First-principles data

Ba₂LaO₆Ru (space group P1̄, triclinic) by DFT (PBEsol) (remark: not the ground state; without LO-TO splitting) → highest zone-center phonon 729 cm⁻¹
L12 ZrPt3 (space group Pm-3m) by WC (remark: without LO-TO splitting) → highest zone-center phonon 174 cm⁻¹
AlCuZr₂ (space group I4/mmm, tetragonal) by PET-MAD-S 1.6 (machine-learned potential) (remark: without LO-TO splitting) → highest zone-center phonon 339 cm⁻¹
AgF₆Sn (space group P1̄, triclinic) by DFT-LDA (remark: doubtful; without LO-TO splitting) → highest zone-center phonon 546 cm⁻¹